{"formula": "HfAg4Zn", "sg": "F-43m", "xc": "PBEsol", "electronic DOS in a window of about ±0.2 eV centered on the Fermi energy [states/eV per atom]": 0.283}